crystal & system & functional & remark & Xe 3d5/2 binding energy (referenced to the vacuum level of the adsorbate-free surface, calibrated to one measured line) [eV] \\
\hline
clean anatase TiO$_2$(101) & Xe atom (no bond to the surface) of reacted XeF2 (split into Xe (with no bond to the surface) and 2 × F (on Ti)), coverage 0.86 per nm² & r2SCAN ΔSCF on r2SCAN+rVV10 geometries & its lab check passed, but had no case like this; other products may be lower & 674.81 \\